Si dangling bond back-bonded to two Si and one O near the HfSiO4/Si(001) interface, 0.7 Å into the Si from interface 1, the upper (001) face of Si against HfSiO4, total charge 0, reaction: Si-H + H′2 → Si-H′ + HH′ | HISS (remark: one path at one site in one model; the same calculation in HSE06 missed its lab check) | energy of the initial state with respect to a lone neutral passivated site and a free H2 molecule: 0.23 eV | transition-state energy relative to the isolated neutral passivated site and gas-phase H2: 2.47 eV
O dangling bond (backed by one Si) near the interface of SiO2 on pseudomorphically strained Si0.75Ge0.25(110) lattice-matched to Si, 5.7 Å into the amorphous SiO2 from interface 1, total charge 0, reaction: O-H + H′2 → O-H′ + HH′ | RPBE (remark: one path at one site in one model; the same calculation in HSE06 missed its lab check) | energy of the initial state with respect to a lone neutral passivated site and a free H2 molecule: 0.28 eV | transition-state energy relative to the isolated neutral passivated site and gas-phase H2: 2.95 eV | FS energy vs. lone neutral passivated center and H2(g): 0.28 eV